Simulation summary

We ran r2SCAN+rVV10 on La6ZnSe5 in C2/m and found that its NN La–Zn separation is 3.04 Å and its NN La–Se separation is 3.05 Å. When CaSn2Te3 in P-3m1 is calculated with r2SCAN+rVV10, the NN Sn–Te separation is 3.17 Å and the NN Ca–Te separation is 3.18 Å. We ran DFT-r2SCAN on La5AcN6 in C2/m and found that its NN La–N separation is 2.60 Å and its NN Ac–N separation is 2.72 Å. When KCaAl2F9 in C2221 is calculated with DFT-r2SCAN, the NN Al–F separation is 1.77 Å, the NN Ca–F separation is 2.16 Å and the NN K–F separation is 2.68 Å. We ran DFT-r2SCAN on Li7Ge2 in Cmmm and found that its shortest Li–Li bond length is 2.53 Å and its NN Li–Ge separation is 2.65 Å. When C18H6F10 in P-1 is calculated with r2SCAN+rVV10, the NN C–H separation is 1.08 Å, the NN C–F separation is 1.33 Å and the shortest C–C bond length is 1.36 Å. When ScRh2Ir in Cmmm is calculated with DFT-r2SCAN, the NN Rh–Ir separation is 2.73 Å and the NN Sc–Rh separation is 2.73 Å. When Ba2Au4Ga3Al in P-4m2 is calculated with DFT-r2SCAN, the NN Au–Al separation is 2.65 Å, the NN Au–Ga separation is 2.65 Å and the NN Ba–Au separation is 3.51 Å. We ran DFT-r2SCAN on ZrTiPd in I4mm and found that its NN Ti–Pd separation is 2.70 Å and its NN Zr–Pd separation is 2.95 Å. When KLaPaS4 in Imma is calculated with r2SCAN+rVV10, the NN Pa–S separation is 2.72 Å, the NN La–S separation is 2.89 Å and the NN K–S separation is 2.98 Å. We ran DFT-r2SCAN on PtGeTe in Pmn21 and found that its NN Pt–Ge separation is 2.50 Å and its NN Pt–Te separation is 2.68 Å. When Ba3In2Ge2 in Immm is calculated with DFT-r2SCAN, the NN In–Ge separation is 2.74 Å, the NN Ba–Ge separation is 3.55 Å and the NN Ba–In separation is 3.56 Å. We ran DFT-r2SCAN on CrNi6Pd in P4/mmm and found that its NN Cr–Ni separation is 2.49 Å, its shortest Ni–Ni bond length is 2.49 Å and its NN Ni–Pd separation is 2.52 Å. We ran DFT-r2SCAN on Re3Pd in P63/mmc and found that its shortest Re–Re bond length is 2.65 Å and its NN Re–Pd separation is 2.76 Å. We ran r2SCAN+rVV10 on NbOF3 in P-421m and found that its NN Nb–O separation is 1.80 Å and its NN Nb–F separation is 1.84 Å. When Mg6PdIn in P4/mmm is calculated with DFT-r2SCAN, the shortest Mg–Mg bond length is 2.93 Å, the NN Mg–Pd separation is 2.93 Å and the NN Mg–In separation is 3.07 Å.